At the DFT-LDA level, TaNSe in P2$_1$/c shows a shortest distance between two atoms of 2.031 Å.

According to DFT (PBE), La$_2$CoRuO$_6$ in P2$_1$/c has a shortest distance between two atoms of 2.013 Å.

According to DFT (PBE), ordered Sc$_{0.5}$In$_{0.25}$Al$_{0.25}$N in C2/m has a shortest distance between two atoms of 2.151 Å.

At the DFT (PBEsol) level, CsSbO2 in C2/c shows a shortest distance between two atoms of 1.987 Å.

According to DFT (PBEsol), In2SbBi in P21/m has a shortest distance between two atoms of 3.004 Å.

According to DFT (PBEsol), baddeleyite-type TiO2 in P21/c has a shortest distance between two atoms of 1.871 Å.

According to r2SCAN meta-GGA, SrSnS$_2$ in P2$_1$/c has a shortest distance between two atoms of 2.583 Å.

At the DFT (PBEsol) level, Ga$_2$Al$_2$GeO$_8$ in C2/m shows a shortest distance between two atoms of 1.819 Å.

According to DFT (PBEsol), Hf4ZnSn in C2/m has a shortest distance between two atoms of 2.872 Å.

According to DFT (PBEsol), zirconium(IV) sulfide in P2$_1$/c has a shortest distance between two atoms of 2.477 Å.

At the DFT-LDA level, ordered W$_{0.6}$Mo$_{0.4}$ in C2/m shows a shortest distance between two atoms of 2.709 Å.

At the DFT-LDA level, LaYO3 in C2/m shows a shortest distance between two atoms of 2.197 Å.

At the DFT (PBEsol) level, monoclinic InGaO$_3$ in C2/m shows a shortest distance between two atoms of 1.830 Å.

At the DFT (PBEsol) level, yttrium orthotantalate in P2$_1$ shows a shortest distance between two atoms of 1.969 Å.

At the DFT (PBE) level, monoclinic Nb$_6$C$_5$ shows a shortest distance between two atoms of 2.115 Å.

According to DFT (PBEsol), W$_6$Mo in C2/m has a shortest distance between two atoms of 2.724 Å.

According to r2SCAN meta-GGA, RuAs$_4$ in P2$_1$/c has a shortest distance between two atoms of 2.409 Å.

According to DFT (PBE), RuNiGe2 in P21 has a shortest distance between two atoms of 2.432 Å.

At the DFT (PBE) level, ScBN$_2$ in C2/m shows a shortest distance between two atoms of 1.422 Å.

At the DFT (PBEsol) level, PdNiSi$_2$ in P2$_1$/m shows a shortest distance between two atoms of 2.270 Å.

According to DFT (PBEsol), ordered Co$_2$Hf$_{0.5}$Zr$_{0.5}$Si$_2$ in C2/m has a shortest distance between two atoms of 2.220 Å.

At the DFT (PBE) level, RuRh in C2/m shows a shortest distance between two atoms of 2.674 Å.

According to DFT (PBE), ordered Zr$_{0.5}$Ti$_{0.5}$O$_2$ in C2/m has a shortest distance between two atoms of 1.938 Å.

According to DFT (PBE), rhodium monosilicide in P2$_1$/c has a shortest distance between two atoms of 2.426 Å.